An isolated [110] nanowire with a diameter of 0.76 nm, made of cubic Cu in Fm-3m (10 atoms per repeat, 300 K, current along the wire) was studied in r2SCAN meta-GGA (remark: not checked against measurements), where its ballistic conductance G_b equals 8.00 G₀, its ballistic conductance per unit cross-sectional area equals 1.37 ×10¹⁵ S/m², its ratio of ballistic conductance per cross-sectional area to that of the bulk equals 1.17 and its ratio of electrical conductivity to that of the bulk for a common constant relaxation time equals 1.11.
An isolated [010] nanowire with a diameter of 0.47 nm, made of orthorhombic Ni2Si in Pnma (6 atoms per repeat, as Ni4Si2, 300 K, current along the wire) was studied in RPBE on rescaled r2SCAN geometries (remark: not checked against measurements), where its ballistic conductance G_b equals 4.00 G₀, its ballistic conductance per unit cross-sectional area equals 1.72 ×10¹⁵ S/m², its ratio of ballistic conductance per cross-sectional area to that of the bulk equals 2.67 and its ratio of electrical conductivity to that of the bulk for a common constant relaxation time equals 3.93.
Within PBEsol + non-self-consistent spin-orbit coupling on rescaled r2SCAN geometries, an isolated [111] nanowire with a diameter of 1.33 nm, made of cubic IrAl in Pm-3m (54 atoms per repeat, as Al27Ir27, 300 K, current along the wire) (remark: not checked against measurements; functionals differ widely on its moments; its moments gain little, and may vanish with more k-points; the k-mesh may miscount a channel) is found to have a ballistic conductance at E − E_F = -0.2 eV of 6.24 G₀, a ballistic conductance at E − E_F = -0.1 eV of 5.78 G₀, a ballistic conductance at E − E_F = +0.1 eV of 5.44 G₀ and a ballistic conductance at E − E_F = +0.2 eV of 4.37 G₀.
An isolated [110] nanowire with a diameter of 0.86 nm, made of cubic RhSi in P2_13 (30 atoms per repeat, as Rh15Si15, 300 K, current along the wire) was studied in PBEsol + non-self-consistent spin-orbit coupling on rescaled r2SCAN geometries (remark: not checked against measurements; functionals differ widely on its moments; the k-mesh may miscount a channel), where its ballistic conductance G_b equals 1.47 G₀, its ballistic conductance per unit cross-sectional area equals 0.197 ×10¹⁵ S/m², its ratio of ballistic conductance per cross-sectional area to that of the bulk equals 1.99 and its ratio of electrical conductivity to that of the bulk for a common constant relaxation time equals 0.853.
Within PBEsol + non-self-consistent spin-orbit coupling on rescaled r2SCAN geometries, an isolated [110] nanowire with a diameter of 0.63 nm, made of cubic Ir in Fm-3m (6 atoms per repeat, 300 K, current along the wire) (remark: not checked against measurements; the relaxation wasn't fully converged; functionals differ widely on its moments) is found to have a ballistic conductance at E − E_F = -0.2 eV of 7.14 G₀, a ballistic conductance at E − E_F = -0.1 eV of 5.66 G₀, a ballistic conductance at E − E_F = +0.1 eV of 6.16 G₀ and a ballistic conductance at E − E_F = +0.2 eV of 6.59 G₀.
A free-standing 0.92 nm diameter [100] nanowire of Al3Sc in Pm-3m (16 atoms per repeat, as Al12Sc4, 300 K, current along the wire) was studied in RPBE on rescaled r2SCAN geometries (remark: not checked against measurements; very sensitive to the Fermi level), where its ballistic conductance at E − E_F = -0.2 eV equals 4.20 G₀, its ballistic conductance at E − E_F = -0.1 eV equals 5.67 G₀, its ballistic conductance at E − E_F = +0.1 eV equals 3.82 G₀ and its ballistic conductance at E − E_F = +0.2 eV equals 5.52 G₀.
Within r2SCAN meta-GGA, an isolated [110] nanowire with a diameter of 0.57 nm, made of cubic RhAl in Pm-3m (8 atoms per repeat, as Al4Rh4, 300 K, current along the wire) (remark: not checked against measurements) is found to have a ballistic conductance G_b of 3.73 G₀, a ballistic conductance per unit cross-sectional area of 1.15 ×10¹⁵ S/m², a ratio of ballistic conductance per cross-sectional area to that of the bulk of 2.80 and a ratio of electrical conductivity to that of the bulk for a common constant relaxation time of 2.54.
An isolated [110] nanowire with a diameter of 0.81 nm, made of cubic NiSi2 in Fm-3m (15 atoms per repeat, as Ni5Si10, 300 K, current along the wire) was studied in r2SCAN meta-GGA (remark: not checked against measurements; magnetic here, unlike the bulk, perhaps spuriously; another spin state competes), where its ballistic conductance at E − E_F = -0.2 eV equals 3.05 G₀, its ballistic conductance at E − E_F = -0.1 eV equals 3.44 G₀, its ballistic conductance at E − E_F = +0.1 eV equals 5.27 G₀ and its ballistic conductance at E − E_F = +0.2 eV equals 4.69 G₀.
A free-standing 1.06 nm diameter [100] nanowire of WSi2 in I4/mmm (21 atoms per repeat, as W7Si14, 300 K, current along the wire) was studied in RPBE on rescaled r2SCAN geometries (remark: not checked against measurements; functionals differ widely on its moments; its moments gain little, and may vanish with more k-points), where its ballistic conductance G_b equals 4.42 G₀, its ballistic conductance per unit cross-sectional area equals 0.383 ×10¹⁵ S/m², its ratio of ballistic conductance per cross-sectional area to that of the bulk equals 2.93 and its ratio of electrical conductivity to that of the bulk for a common constant relaxation time equals 0.929.
An isolated [100] nanowire with a diameter of 1.06 nm, made of cubic Nb in Im-3m (16 atoms per repeat, 300 K, current along the wire) was studied in RPBE on rescaled r2SCAN geometries (remark: not checked against measurements; the k-mesh may miscount a channel; run without spin, though it may be magnetic), where its ballistic conductance G_b equals 11.2 G₀, its ballistic conductance per unit cross-sectional area equals 0.972 ×10¹⁵ S/m², its ratio of ballistic conductance per cross-sectional area to that of the bulk equals 0.514 and its ratio of electrical conductivity to that of the bulk for a common constant relaxation time equals 0.354.
Within PBEsol + non-self-consistent spin-orbit coupling on rescaled r2SCAN geometries, an isolated [111] nanowire with a diameter of 1.64 nm, made of cubic Mo in Im-3m (37 atoms per repeat, 300 K, current along the wire) (remark: not checked against measurements; the k-mesh may miscount a channel) is found to have a ballistic conductance G_b of 36.4 G₀, a ballistic conductance per unit cross-sectional area of 1.35 ×10¹⁵ S/m², a ratio of ballistic conductance per cross-sectional area to that of the bulk of 1.05 and a ratio of electrical conductivity to that of the bulk for a common constant relaxation time of 0.709.
An isolated [110] nanowire with a diameter of 1.15 nm, made of cubic NiAl in Pm-3m (36 atoms per repeat, as Al18Ni18, 300 K, current along the wire) was studied in PBEsol on rescaled r2SCAN geometries (remark: not checked against measurements; functionals differ widely on its moments; its moments gain little, and may vanish with more k-points), where its ballistic conductance G_b equals 11.9 G₀, its ballistic conductance per unit cross-sectional area equals 0.882 ×10¹⁵ S/m², its ratio of ballistic conductance per cross-sectional area to that of the bulk equals 0.855 and its ratio of electrical conductivity to that of the bulk for a common constant relaxation time equals 0.444.
Within PBEsol on rescaled r2SCAN geometries, an isolated [001] nanowire with a diameter of 1.91 nm, made of tetragonal CuAl2 in I4/mcm (96 atoms per repeat, as Al64Cu32, 300 K, current along the wire) (remark: not checked against measurements; the k-mesh may miscount a channel) is found to have a ballistic conductance at E − E_F = -0.2 eV of 20.5 G₀, a ballistic conductance at E − E_F = -0.1 eV of 23.7 G₀, a ballistic conductance at E − E_F = +0.1 eV of 27.5 G₀ and a ballistic conductance at E − E_F = +0.2 eV of 27.3 G₀.
An isolated [111] nanowire with a diameter of 0.75 nm, made of cubic Ta in Im-3m (7 atoms per repeat, 300 K, current along the wire) was studied in r2SCAN meta-GGA (remark: not checked against measurements; magnetic here, unlike the bulk, perhaps spuriously; functionals differ widely on its moments), where its ballistic conductance at E − E_F = -0.2 eV equals 4.85 G₀, its ballistic conductance at E − E_F = -0.1 eV equals 5.92 G₀, its ballistic conductance at E − E_F = +0.1 eV equals 5.30 G₀ and its ballistic conductance at E − E_F = +0.2 eV equals 6.34 G₀.
An isolated [100] nanowire with a diameter of 0.48 nm, made of cubic TiN in Fm-3m (8 atoms per repeat, as Ti4N4, 300 K, current along the wire) was studied in RPBE on rescaled r2SCAN geometries (remark: not checked against measurements), where its ballistic conductance at E − E_F = -0.2 eV equals 3.00 G₀, its ballistic conductance at E − E_F = -0.1 eV equals 3.00 G₀, its ballistic conductance at E − E_F = +0.1 eV equals 3.01 G₀ and its ballistic conductance at E − E_F = +0.2 eV equals 3.49 G₀.
Within PBEsol + non-self-consistent spin-orbit coupling on rescaled r2SCAN geometries, an isolated [0001] nanowire with a diameter of 0.76 nm, made of hexagonal MoP in P-6m2 (10 atoms per repeat, as Mo5P5, 300 K, current along the wire) (remark: not checked against measurements; functionals differ widely on its moments; run without spin, though it may be magnetic) is found to have a ballistic conductance G_b of 3.62 G₀, a ballistic conductance per unit cross-sectional area of 0.627 ×10¹⁵ S/m², a ratio of ballistic conductance per cross-sectional area to that of the bulk of 0.828 and a ratio of electrical conductivity to that of the bulk for a common constant relaxation time of 0.518.